First-principles data

Compound; Space group; Theory; Theoretical density [g/cm³]; Energy above the lowest-energy combination of other phases [meV atom⁻¹]; Cohesive energy of the solid [eV per atom]
PbZr(BO3)2; R-3; DFT-r2SCAN; 5.57; 6; 6.50